NdMg₂La [Fm3̄m] by r2SCAN (remark: not the ground state) => formation energy -0.1 eV/atom
TiMnRh₂ [Pmmm] by MS0 (remark: doubtful: it includes the strain energy of another functional's geometry) => formation energy -0.7 eV/atom
InAsF₆ [R3̄] by SevenNet-l3i5 (machine-learned potential) => formation energy -2.1 eV/atom
ScAuSn [P-6m2] by revTPSS (remark: doubtful: it includes the strain energy of another functional's geometry) => formation energy -0.7 eV/atom
Cd3S2Se [C2/c] by GAM => formation energy -0.4 eV/atom
TiRuRhIn [F4̄3m] by HSE06 => formation energy -0.8 eV/atom
Sc₃BiN [Pm3̄m] by r2SCAN => formation energy -1.1 eV/atom
BeTiIrGa [F4̄3m] by HSE06 => formation energy -0.6 eV/atom
CdZn₅S₅Se [P3m1] by HSE06 => formation energy -0.9 eV/atom
HfFeSi [P4/nmm] by r2SCAN => formation energy -0.6 eV/atom
Rh₂Ni₃ [I4/mmm] by PET-OMat-S (machine-learned potential) => formation energy 0.1 eV/atom
Os₈Al [I4/mmm] by PET-OMat-S (machine-learned potential) => formation energy 0.5 eV/atom
Au₂Te₂Se [C2/m] by PBEsol (remark: doubtful: the cells may differ in a second way, such as a distortion that only some of them made, so their differences needn't come from the stated change) => formation energy 0.0 eV/atom
Pd₅CdSb [P4/mmm] by HSE06 (remark: doubtful: it includes the strain energy of another functional's geometry) => formation energy -0.6 eV/atom
Sc₈AsP₃Se₄ [R3̄m] by r2SCAN => formation energy -1.8 eV/atom
MgPd₃ [Pmmn] by PET-MAD-S 1.6 (machine-learned potential) => formation energy -0.5 eV/atom
TaCo3 [I4/mmm] by vdW-DF-cx (remark: doubtful: it includes the strain energy of another functional's geometry) => formation energy -0.2 eV/atom
ZrNb₄Co [P4/mmm] by PBEsol => formation energy 0.1 eV/atom
C₁₂H₄F₄Cl₂O₂ [P1̄] by rVV10 => formation energy -0.5 eV/atom
NbSnS₄ [Pmmn] by r2SCAN+D3(BJ) => formation energy -0.7 eV/atom
Hf₃Se₄Te₂ [C2/m] by LDA (remark: doubtful: it includes the strain energy of another functional's geometry) => formation energy -1.1 eV/atom
MgNb2S4 [Pnnm] by r2SCAN => formation energy -1.5 eV/atom
YbBiO2 [R-3m] by r2SCAN => formation energy -2.2 eV/atom
CaRhFeAsP [Imm2] by PET-OMat-S (machine-learned potential) => formation energy -0.8 eV/atom
MoSn₃S₇Te [P3m1] by SOGGA (remark: doubtful: it includes the strain energy of another functional's geometry) => formation energy -0.4 eV/atom
CrB₃ [R3̄m] by HSE06 (remark: doubtful: it includes the strain energy of another functional's geometry) => formation energy 0.0 eV/atom
AgAu4PdSn2 [Pm], Pm order with 56% unlike pairs by PBEsol => formation energy -0.1 eV/atom
Sr2Pd3ZnGa4 [P-4m2] by r2SCAN => formation energy -0.7 eV/atom
Fe4IrPdSi2 [P-4m2] by LDA (remark: doubtful: it relaxed to a cell whose proportions differ from the given one's by over 8%) => formation energy -0.3 eV/atom
Ag₂CuSiS₂Se₂ [C2] by PBEsol => formation energy -0.3 eV/atom
MoCu₈ [I4/mmm] by r2SCAN (remark: doubtful: it includes the strain energy of another functional's geometry) => formation energy 0.2 eV/atom
Mg₃Y₂Co₂ [C2/m] by BEEF-vdW (remark: doubtful: it includes the strain energy of another functional's geometry) => formation energy -0.1 eV/atom